Computed values

Within PBEsol+SOC, TaRhCoPt (Pmmm) (+0.5% uniaxial strain along [001]) is found to have a mean density of states in a window of roughly ±0.2 eV centred on EF of 0.541 states/eV per atom, a max. atomic spin moment ms of 0.672 Bohr magnetons and a maximum absolute site-resolved orbital moment m_orb of 0.018 Bohr magnetons.
CdSiN2 (I-42d) (+2.4% biaxial strain in the (001) plane) was studied in PBEsol, where its average volume per atom equals 12 Å3/atom.
NiPt3Si8 (Pm-3m) (-1.2% biaxial strain in the (110) plane) was studied in r2SCAN (remark: doubtful), where its energy relative to the unstrained structure equals 2.186 meV/atom.
Within MACE-MPA-0 (machine-learned potential), Cu2CdSnSeTe3 (Cm) is found to have an average volume per atom of 30 Å3/atom.
CsPbSb (P63mc) was studied in HSE06 (remark: doubtful: the step to a band edge, which was taken from another method's bands, may not hold here), where its theoretical band-gap energy equals 0.6 eV.
Within r2SCAN, BaAg2CuF8 (I-4) (at 5 GPa) is found to have a net magnetization of 0.1 μB per atom.
When Bi (phase not stated) is measured, the band gap is 0.8 eV (monolayer, planar honeycomb bonded to SiC(0001), topologically nontrivial gap). Within HSE06, Bi-IV (Cmce) (-2% uniaxial strain along [010]) is found to have a theoretical band-gap energy of 0.0 eV.
Within EAM (force field), Ti2CuAl (P21/m) (-2.4% uniaxial strain along [100]) is found to have an average volume per atom of 16 Å3/atom.